According to rev-vdW-DF2//r2SCAN+rVV10, the etch step (*Ge)2(*GeCl)SiCl + HCl(g) → (*Ge)(*GeCl)SiCl2 + *GeH (HCl breaking the Si-Ge back bond; Ge in place of three of the site's Si neighbours) on (100) silicon with a 2×1 dimer reconstruction and every dimer atom singly Cl-terminated (periodic slab with a lateral area of 1.18 nm²) (remark: not checked against measurements) has an adsorption energy before reaction (negative if bound) of -0.17 eV and a reaction energy (from the separated reactants to the product) of 0.22 eV.

According to RPBE//r2SCAN+rVV10, the etch step (*O)Si(OH)3 + HF(g) → *OH + SiF(OH)3(g) (HF breaking the last Si-O back bond; once the site has reacted with 2 H2O) on low-cristobalite SiO2(101) carrying 4.9 single silanol (≡Si–OH) sites per nm² (periodic slab with a lateral area of 1.63 nm²) (remark: not checked against measurements) has an adsorption energy before reaction (negative if bound) of -0.45 eV, a reaction energy (from the separated reactants to the separated products) of -0.56 eV, a reaction energy (from the separated reactants to the separated products, at the best site found) of -0.59 eV, a reaction energy (from the separated reactants to the adsorbed products, before desorption) of -0.87 eV and a desorption energy of the gaseous product of 0.31 eV.